DFT results

| compound | space group | functional | remark | computed electronic band gap [eV] |
|---|---|---|---|---|
| TmO₃H₃ | R3c | optB86b-vdW | 4f levels left out | 4.39 |